Within r2SCAN, Fe₅DyB₂ (Immm, no. 71) (remark: 4f moments left out) is found to have a magnetic moment per atom of 1.32 Bohr magnetons per atom.